{"formula": "a-InGaZnO₄ (cooling rate 270 K/ps)", "case": "O atom (neighbours Zn at 1.96 Å (which has 2 O), Zn at 1.97 Å (4 O), In at 2.16 Å (6 O), In at 2.23 Å (5 O); 3.18 Å from the defect) at interstitial H (charge -1; as H on metal; nearest metals Zn at 1.6 Å, Ga at 2.4 Å, Ga at 2.6 Å, Zn at 3.3 Å and Zn at 3.4 Å)", "xc": "LAK on r²SCAN geometries", "remark": "such values missed their lab check; a learned potential made the glass; usually not the lowest form at this charge; includes a lasting rearrangement of the glass", "¹⁷O quadrupolar coupling constant C_Q [MHz]": 1.66, "quadrupolar asymmetry parameter ηQ": 0.35}